{"compound": "a Ga dangling bond (backed by two As and one O) near the interface of Al2O3 on Ga-terminated GaAs(001)", "system": "0.5 Å into the GaAs from interface 2, the lower cation-terminated (001) face of GaAs against Al2O3, total charge 0, reaction: Ga-H → bare Ga + H on a nearby anion", "method": "HISS", "remark": "one path at one site in one model; not checked against measurements", "forward barrier [eV]": 1.63, "reverse barrier [eV]": 0.27, "reaction energy (final less initial state) [eV]": 1.37}